{"compound": "Pt3Ge", "space_group": "Pm-3m, no. 221", "system": "using the Ni3Ge cell parameters", "method": "PET-OMat-S (machine-learned potential)", "lowest zone-center optical phonon frequency (negative if imaginary) [1/cm]": 174.2}
{"compound": "chalcopyrite AgInTe2", "system": "at 1 GPa", "method": "hybrid DFT (HSE06)", "lowest zone-center optical phonon frequency (negative if imaginary) [1/cm]": 29.69}